compound & case & method & remark & ¹⁷⁷Hf isotropic hyperfine parameter a_iso [MHz] & ¹⁷⁷Hf anisotropic hyperfine parameter b (A∥ = a + 2b) [MHz] \\
\hline
monoclinic hafnium oxide & Hf-site Re (ReHf), charge +2, spin 1/2, about C1 symmetry, nucleus: Hf with 7 O at 2.02 to 2.26 Å, 3.33 Å from the atom with the most spin & r²SCAN on HSE06 geometries & hardly checked against measurements for such a metal; the isotropic part lacks core polarization & 9.26 & 0.65 \\